Calculated properties

compound	space group	system	functional	remark	result
Rh2ZrHfAs2	R3m, no. 160	-	GW (G0W0@r2SCAN)	-	computed min. direct gap 1.336 eV
Sc2NiZn	P4/mmm	-	MACE-MPA-0 (machine-learned potential)	-	average volume per atom 17.3 Å^3/atom
Ag2TeI6	R-3, no. 148	-	rVV10	doubtful	effective mass of electrons 0.80 m_e
Au2Pt2Mo	P-3m1, no. 164	+2% uniaxial deformation along [1-100]	r²SCAN	-	lowest optical phonon frequency at Γ (imaginary shown as negative) 25.88 cm-1
SnCdCuAgSeS3	P1, no. 1	+1.5% (010) biaxial strain	PBEsol	without LO-TO splitting	highest phonon wavenumber at q = 0 (without LO–TO splitting) 305 cm-1
PbSn5As6	Cm, no. 8	-	rVV10	-	bulk modulus K 34 GPa
Sc3Cd3P3SeS2	Cm, no. 8	-	LDA	doubtful	harmonic mean of the directional hole effective masses 1.691 m_e
Ga2CdGeO6	P-3m1, no. 164	-	LDA	doubtful: it includes the strain energy of another functional's geometry	formation energy -1.71 eV/atom
CuTa2As4	P-4m2, no. 115	-	MACE-MPA-0 (machine-learned potential)	-	single-crystal elastic constant C44 41.40 GPa; polycrystalline Poisson's ratio ν (Hill average) 0.372; aggregate compressional wave velocity VP 4.369 km s⁻¹; transverse acoustic velocity vT in polycrystalline form 1.970 km s⁻¹; elastic Debye temperature θD 256.4 K
Al3InPSb3	Pmm2, no. 25	-	PBEsol	-	aggregate compressional wave velocity VP 4.646 km s⁻¹; transverse acoustic velocity vT in polycrystalline form 2.550 km s⁻¹; elastic Debye temperature θD 279.0 K
Lu2InS	R-3m	-	PBEsol	-	lowest optical phonon frequency at Γ (imaginary shown as negative) 87.23 cm-1; phonon-limited in-plane resistivity ρab at room temperature 22.34 uOhm cm; 300 K lattice-scattering resistivity along c 31.91 uOhm cm; λe-ph 0.338; average distance an electron travels between collisions at room temperature 7.511 nm
Ag2GaBTeSe3	P1	-	PBEsol	doubtful	static dielectric constant 13.0
Al4C2SSe	I-4, no. 82	-	r²SCAN	-	harmonic mean of the directional hole effective masses 0.464 m_e
Ga5P3Se3	Pmm2, no. 25	-	r²SCAN	-	formation energy -0.60 eV/atom
Ni2CuGa4	I4/mmm	-	PBEsol	-	electronic density of states near the Fermi level (within about 0.2 eV) 0.360 states/eV per atom; modulus of rigidity (Hill average) 45.62 GPa; Young's modulus E in the Hill approximation 123.0 GPa; single-crystal elastic constant C11 161.2 GPa; single-crystal elastic constant C12 122.6 GPa; single-crystal elastic constant C13 117.5 GPa
Ruddlesden-Popper Pb3Ba4O10	-	-	r²SCAN	-	formation energy -2.03 eV/atom